Calculated properties

HfVS4, sheet, +1.6% uniaxial strain in its plane, at right angles to a shortest lattice vector, other dimensions held by PBE -> work function Φ 5.94 eV
Nb4CN3 (space group Pm), -1.5% biaxial strain in the (100) plane by LDA -> density of states within about 0.2 eV of the Fermi energy 0.454 states/eV per atom
MgZn3O4 (space group P3m1), under biaxial strain of +2.4% in the (0001) plane by rigid-ion Morse (force field) -> energy difference ΔE with respect to the unstrained lattice 5.853 meV per atom, mean in-plane stress σ∥ (positive = tensile) 2.840 GPa
V2RuCoGe2 (space group Pmn2_1) by PBEsol -> computed band gap 0.00 eV
WMoO6 (space group Cmm2) by PET-OMat-S (machine-learned potential) -> mean atomic volume 14.4 Å³ per atom
AuGaSe2 (space group P3m1) by PBE -> lattice constant a 4.258 angstrom, c lattice constant 6.804 angstrom, density ρ 6.600 g/cm^3, avg. NN distance rNN 2.513 angstrom
SnHfS2Se2, atomically thin sheet by PBE (remark: doubtful) -> work function Φ 6.04 eV
PbSiC2 (space group P3m1) by LDA -> elastic constant C13 52.16 GPa, elastic constant C33 404.6 GPa, elastic constant C44 93.56 GPa
CoNiAs2 (space group P-3m1), under uniaxial strain of -1.6% in the [11-20] direction by PBE -> mean strain normal to the load axis 0.571 %
In2Ga3Sb5 (space group C2) by HSE06 -> computed minimum direct energy gap 0.228 eV [experimental value: Ga0.6In0.4Sb (alloy, F-43m): band gap = 0.4 eV (polycrystal, 300 K, electrical and optical)]
WS3 (space group P4/nmm) by PET-MAD-S 1.6 (machine-learned potential) -> lowest optical-branch frequency at the BZ center (negative for an imaginary mode) -106.6 cm^-1
WMoS4, atomically thin sheet, uniaxial strain of +2% parallel to the shortest primitive vector by PBEsol -> lateral strain ε_lat (in-plane) -0.447 %
Eu2OSe (space group R-3m) by PBE -> magnetic moment per atom 3.49 μ_B/atom
ZrNiSn (space group P-62m) by r2SCAN -> density of states within about 0.2 eV of the Fermi energy 0.364 states/eV per atom
CdHgS2 (space group P3m1) by PBE -> arithmetic mean of the Voigt and Reuss shear moduli 16.28 GPa, Hill Young's modulus EH 44.23 GPa, elastic constant C11 75.79 GPa, elastic constant C12 44.29 GPa, elastic constant C13 35.95 GPa
Cd3Zn5S8 (space group P3m1) by PBE -> mean atomic volume 22.1 Å³ per atom
VSnSe4, atomically thin sheet, uniaxial strain of -2% parallel to the shortest primitive vector by PBE -> work function Φ 5.30 eV
KLaSn2O6 (space group P4/mmm) by r2SCAN -> me* 0.24 m_0
GeSSe (space group P3m1) by RPBE+D3 -> arithmetic mean of the Voigt and Reuss shear moduli 21.94 GPa, Hill Young's modulus EH 54.44 GPa, elastic constant C11 127.0 GPa, elastic constant C12 37.22 GPa, elastic constant C13 10.21 GPa, elastic constant C33 29.86 GPa
L12 LaPd3 (space group Pm-3m), -2% biaxial strain in the (001) plane by PBEsol -> lowest optical-branch frequency at the BZ center (negative for an imaginary mode) 99.68 cm^-1
InAlGa2O6 (space group R3) by GLLB-SC (remark: doubtful) -> hole effective mass mh* harmonically averaged over directions 1.828 m_0
KAgBr2 (space group P-3m1), ε_biax = +1.5% in the (0001) plane, all other strains zero by HSE06@PBE -> computed band gap 3.54 eV
ZrTiN2 (space group P2/m) by PBE -> shortest Ti nearest-neighbor distance 2.139 angstrom
LiAg2O6 (space group P321), on the lattice of LiAg2F6 by PBEsol -> avg. NN distance rNN 2.018 angstrom, mean radius of the first coordination shell around the oxygen site 2.041 angstrom
Co2SiGe (space group Pmc2_1), under uniaxial strain of +1.6% in the [100] direction by LAK -> density of states within about 0.2 eV of the Fermi energy 0.636 states/eV per atom
HfCu2Al (space group P4mm) by LDA -> density of states within about 0.2 eV of the Fermi energy 0.522 states/eV per atom, mean carrier speed at the Fermi energy 4.567 10⁵ m/s
In2AlP2Sb (space group Imm2) by PBEsol0 -> computed band gap 1.51 eV
AlSb (space group F-43m) by SevenNet-0 (machine-learned potential) -> ΔE relative to the WZ phase -0.28 meV per atom
TaWFe4 (space group P-3m1) by PBE -> lattice constant a 4.734 angstrom, c lattice constant 7.807 angstrom
Mg4CdSe5 (space group R3m) by PBE+D3(BJ) -> computed minimum direct energy gap 1.818 eV
AlB3N4 (space group Pmm2), at 4.5 GPa by vdW-DF2 -> computed minimum direct energy gap 3.178 eV
PbBi2TiO6 (space group R3), under biaxial strain of +2% in the (0001) plane by PBEsol -> total (electronic + ionic) dielectric constant 52.6